DFT results

| compound | space group | theory | barycentre of the filled part of the Te 5s band referenced to the valence band edge Ev [eV] | occupation n_5p per Te atom | barycentre of the filled part of the Te 5p band referenced to the valence band edge Ev [eV] |
|---|---|---|---|---|---|
| In5CuTe8 | P-42m, No. 111 | r2SCAN+rVV10 | -11.17 | 4.3 | -2.66 |